| compound | space group | case | method | remark | result |
|---|---|---|---|---|---|
| MgZnTe2 | I-42d | Al on Mg's site | r2SCAN+rVV10 with HSE06 band edges | - | unpaired electrons (charge +1) 0.00; unpaired electrons (charge 0) 1; unpaired electrons (charge -1) 0.00 |
| zincblende GaSb | - | point defect Sb(Ga) | r2SCAN+rVV10 with HSE06 band edges | - | unpaired electrons (charge +2) 0.00; unpaired electrons (charge +1) 1; unpaired electrons (charge 0) 0.00 |
| Hf3N2O3 | Cm, No. 8 | point defect V(N), 2a position with (x, y, z) = (0.16, 0, 0.51) | r2SCAN with HSE06 band edges | further charges may be stable | unpaired electrons (charge +3) 0.00; unpaired electrons (charge +2) 1; unpaired electrons (charge +1) 0.00; unpaired electrons (charge 0) 1; unpaired electrons (charge -1) 2; unpaired electrons (charge -2) 1 |
| CuAu-ordered In0.5Ga0.5P | - | point defect P(i) | r2SCAN with HSE06 band edges | - | unpaired electrons (charge +1) 0.00; unpaired electrons (charge 0) 1; unpaired electrons (charge -1) 0.00 |